AM05 run on Mg4STe2Se in Pm (remark: doubtful: it includes the strain energy of another functional's geometry) finished: energy of mixing ΔE_mix (reference states: Mg4STe3 and Mg4SSe3, both in space group Amm2) = 15.13 meV per atom